Er2MgCu2 (space group P4/mbm) by r2SCAN meta-GGA (remark: 4f levels left out) -> computed band gap 0.00 eV
VIn7Cu16O32 (space group C2, monoclinic) by r2SCAN+U -> ρ 6.94 g cm⁻³, energy relative to competing phases 74 meV/atom